DFT results

Within vdW-DF-C09, KHV2O6 [R3, No. 146] (remark: doubtful) is found to have an electron effective mass of 2.92 electron masses.
Within DFT (r2SCAN), ZnGeAs2 [R3m, No. 160] ([1-100]–[0001] shear strain: +5.4%) is found to have a mean distance to the nearest neighbour of 2.418 Å, a shortest distance from Zn to its first shell of neighbours of 2.382 Å and a longest distance from Zn to its first shell of neighbours of 2.542 Å.
Ni5Te8 [C2/m, No. 12] was studied in DFT (PBE), where its formation energy equals -0.22 eV per atom.
3C-SiC [F-43m, No. 216] (uniaxially strained by +3% along [110]) was studied in PW91, where its calculated smallest direct gap equals 4.293 eV. In the lab, unstrained SiC (3C, F-43m) shows a smallest direct gap of 6.0 eV (298 K).
InBP2 [R3m, No. 160] (-1.2% biaxial strain parallel to (0001)) was studied in PET-MAD-S 1.6 (machine-learned potential), where its volume equals 17.8 Å³ per atom.
RuCoNiSi6 [P3m1, No. 156] (uniaxially strained by -2.25% along [0001]) was studied in DFT (PBE), where its lattice constant a equals 3.868 Å, its lattice constant c equals 9.475 Å, its density equals 5.237 g/cm³, its mean distance to the nearest neighbour equals 2.327 Å, its shortest distance from Ru to its first shell of neighbours equals 2.395 Å and its longest distance from Ru to its first shell of neighbours equals 2.485 Å.
MgZn2Te3 [Cm] (+2% uniaxial strain along [100]) was studied in PET-MAD-S 1.6 (machine-learned potential), where its volume equals 30.4 Å³ per atom.
FeRu3Zn2Pb2 [I4mm, No. 107] (using the FeRu3Zn2Ge2 cell parameters) was studied in DFT (PBE), where its density of states at the Fermi level equals 0.851 states/eV per atom, its spin polarisation near the Fermi level equals -50.59 % and its largest spin moment on one atom equals 1.930 μB.
Within PBE0, h-BN (under 4.5 GPa pressure) is found to have a calculated band gap of 5.01 eV. Experimentally, BN (h-BN, P63/mmc) at ambient pressure has a band gap of 6.1 eV.
HfWO5 [Pm, No. 6] was studied in PET-OMAD-S (machine-learned potential) (remark: without LO-TO splitting), where its highest zone-center phonon equals 889 cm⁻¹.
VH2 [I4/mmm] (on the lattice of CrH2) was studied in DFT (r2SCAN) (remark: doubtful: it relaxed to a cell whose proportions differ from the given one's by over 8%), where its density of states within about 0.4 eV of the Fermi level equals 0.584 states/eV per atom and its highest zone-centre vibration of the computed cell equals 1338 cm⁻¹.
Within PET-OMat-S (machine-learned potential), SiSe2 [I-42d, No. 122] is found to have a shear modulus (Hill average) of 12.70 GPa, a Young's modulus (Hill average) of 30.99 GPa, an elastic constant C11 of 37.96 GPa, an elastic constant C12 of -2.20 GPa, an elastic constant C13 of 17.28 GPa and an elastic constant C33 of 30.77 GPa.
cubic SrF2 [Fm-3m] was studied in GW (G0W0@PBE), where its calculated smallest direct gap equals 10.31 eV.
Within DFT (PBE), a nanosheet of WS2 is found to have a mean distance to the nearest neighbour of 2.434 Å, a height between the outermost atoms of 3.157 Å, a lattice constant a of 3.209 Å and a mean distance from the W site to its 6 nearest neighbours of 2.434 Å.
IrPt2NiSi4 [Pm, No. 6] was studied in revTPSS (remark: doubtful: it includes the strain energy of another functional's geometry), where its formation energy equals -0.70 eV per atom.
Within DFT (PBEsol), ordered Sn0.25Ge0.5Si0.25O2 [C2/m, No. 12] is found to have a formation energy of -1.99 eV per atom.